Calculations on stannite-type copper magnesium tin selenide with r2SCAN+rVV10 yield a rigidity modulus of 22 GPa and an E of 58 GPa.

With r2SCAN+rVV10, we obtain for SrAl2Ge2 (P-3m1) a rigidity modulus of 45 GPa and an E of 109 GPa.

With r2SCAN+rVV10, we obtain for V5As3 (Pnma) a rigidity modulus of 69 GPa and an E of 167 GPa.

With r2SCAN meta-GGA, we obtain for the Zr-Co-Al compound Zr6CoAl2 (P-62m) a rigidity modulus of 58 GPa and an E of 148 GPa.

With r2SCAN+rVV10, we obtain for the Ca-Mg-Cu-Bi compound Ca16Mg7CuBi16 (P1) a rigidity modulus of 22 GPa and an E of 54 GPa.

With r2SCAN meta-GGA, we obtain for La2Y3Ru2 (C2/m) a rigidity modulus of 23 GPa and an E of 60 GPa.

Calculations on ScTi2Rh2 (I4/mmm) with r2SCAN meta-GGA yield a rigidity modulus of 15 GPa and an E of 43 GPa.

Calculations on the Zr-Ga compound ZrGa2 (Cmmm) with r2SCAN+rVV10 yield a rigidity modulus of 73 GPa and an E of 180 GPa.